Simulation summary

| formula | space group | system | functional | remark | result |
|---|---|---|---|---|---|
| rhombohedral ZrVCN | R-3m, no. 166 | (11-20)-oriented surface, 4.6 Å thick film | PBEsol+DMFT | - | largest lasting moment of a d shell in the paramagnet 0.142 μB; largest instantaneous moment of a d shell 1.740 μB; mass enhancement of the quasiparticles 1.124 |
| chalcopyrite SnZnAs2 | I-42d, no. 122 | substitutional vanadium on the Sn site, substituted fraction x = 1/8 | PBEsol+DMFT | - | largest lasting moment of a d shell in the paramagnet 1.523 μB; largest instantaneous moment of a d shell 2.246 μB |
| rhombohedral MnBaS2O8 | R-3, no. 148 | substitutional H on the O site (3-fold site), substituted fraction x = 1/32 | PBEsol+DMFT | - | largest lasting moment of a d shell in the paramagnet 4.871 μB; largest instantaneous moment of a d shell 4.883 μB |
| cubic niobium oxide NbO | Pm-3m, no. 221 | substitutional W on the Nb site, 16.7% W doping | PBEsol+DMFT | - | largest lasting moment of a d shell in the paramagnet 0.152 μB; largest instantaneous moment of a d shell 1.607 μB |
| monoclinic vanadium sulfide V5S8 | C2/m, no. 12 | substitutional Cu on the vanadium site (site 1 of 3), substituted fraction x = 1/10 | PBEsol+DMFT | - | largest lasting moment of a d shell in the paramagnet 1.808 μB; largest instantaneous moment of a d shell 2.319 μB |
| Fe2Co2PtNi | P-3m1 | (10-10) surface, 7.0 Å film | PBEsol+DMFT | doubtful: the cells may differ in a second way, such as a distortion that only some of them made, so their differences needn't come from the stated change | largest lasting moment of a d shell in the paramagnet 2.615 μB; largest instantaneous moment of a d shell 2.813 μB |
| orthorhombic intermetallic Co6CuPd | Pmm2, no. 25 | - | PBEsol+DMFT | - | largest lasting moment of a d shell in the paramagnet 0.969 μB; largest instantaneous moment of a d shell 1.677 μB; mass enhancement of the quasiparticles 2.455 |
| Mn4ZnN3 | P63/mmc | - | PBEsol+DMFT | - | largest lasting moment of a d shell in the paramagnet 4.245 μB; largest instantaneous moment of a d shell 4.345 μB |